With r²SCAN+rVV10, we obtain for PtSSe (Se/Pt/S, bottom to top) atop monolayer SnS2, AbC BaC stacking (bottom-up stacking notation, uppercase anions, strained into a commensurate 1×1 cell) (remark: not checked against measurements) a valence band maximum relative to the vacuum above (at 0.45 of the way from Γ to K) of -6.658 eV, a share of the valence band maximum on layer 1 from the bottom of 2 %, a share of the valence band maximum on layer 2 from the bottom of 98 %, a conduction band minimum relative to the vacuum above (at M) of -6.024 eV, a share of the conduction band minimum on layer 1 from the bottom of 98 % and a share of the conduction band minimum on layer 2 from the bottom of 2 %.
Calculations on a bilayer of HfSSe (S-Hf-Se from the bottom) in AbC BaC stacking (site letters run upward through the stack, cations lowercase and anions uppercase) with r²SCAN+rVV10 (remark: not checked against measurements) yield a valence band maximum relative to the vacuum above (at Γ) of -6.155 eV, a share of the valence band maximum on layer 1 from the bottom of 11 %, a share of the valence band maximum on layer 2 from the bottom of 89 %, a conduction band minimum relative to the vacuum above (at M) of -5.098 eV, a share of the conduction band minimum on layer 1 from the bottom of 100 % and a share of the conduction band minimum on layer 2 from the bottom of 0.00 %.